Q: What does r2SCAN give for Mg3BeAl8O16 (space group P63mc)?
A: The Kurtz–Perry effective second-harmonic generation coefficient dKP is 0.03 pm/V, the largest second-harmonic generation d coefficient for all-parallel polarisations is 0.08 pm/V and the Miller coefficient is 0.004 pm/V.